Computed values

When tetragonal tungstic oxide (WO₃) [P4̄2₁m] ((110)-plane biaxial strain: +1.5%) is calculated with DFT (r2SCAN) (remark: doubtful), the conduction-band effective mass is 0.36 m_0. Experiment gives unstrained WO3 (P21/c) an electron mass of 0.9 m_e (298 K, approximate value). We ran DFT-PBEsol on hexagonal GaInS₃ [P6₁] and found that its conduction-band effective mass is 0.22 m_0. When orthorhombic Ba₂BiO₉Pb₂Sc [Cmmm] (with the lattice vectors of Ba₂ScBiTi₂O₉) is calculated with DFT-PBEsol, the conduction-band effective mass is 0.45 m_0. We ran DFT (r2SCAN) on rhombohedral CuO₂Sc and found that its conduction-band effective mass is 0.70 m_0.